DFT results

## Gd₃Pd₆Sb₅ in Pmmn, No. 59
r2SCAN results
gadolinium 5d density of states at the Fermi energy per eV per gadolinium atom: 0.51
gadolinium 4f density of states at the Fermi energy per eV per gadolinium atom: 0.063
palladium 4d density of states at the Fermi energy per eV per palladium atom: 0.24
antimony 5s density of states at the Fermi energy per eV per antimony atom: 0.030
antimony 5p density of states at the Fermi energy per eV per antimony atom: 0.38

## AuGeTe in Pca21
r2SCAN results
gold 5d density of states at the Fermi energy per eV per gold atom: 0.22
germanium 4s density of states at the Fermi energy per eV per germanium atom: 0.15
germanium 4p density of states at the Fermi energy per eV per germanium atom: 0.35
tellurium 5s density of states at the Fermi energy per eV per tellurium atom: 0.028
tellurium 5p density of states at the Fermi energy per eV per tellurium atom: 0.60